[DFT (r2SCAN)] La7Pd2S2 [Imm2]: volume = 28.7 Å³ per atom
[DFT (r2SCAN)] Ho6Mn23 [Fm-3m]: interband ε2 (0.5 eV) = 36, interband ε2 (0.75 eV) = 40, interband ε2 (1 eV) = 35, interband ε2 (1.25 eV) = 32, interband ε2 (1.5 eV) = 32, interband ε2 (2 eV) = 21
[DFT (r2SCAN)] BiVO4 (bismuth orthovanadate) [Pnna]: formation energy = -2.06 eV per atom
[DFT (r2SCAN)] Ba4Cu2Si21 [Ama2]: nearest neighbours (Si–Si) = 2.33 Å, nearest neighbours (Cu–Si) = 2.34 Å, nearest neighbours (Ba–Si) = 3.28 Å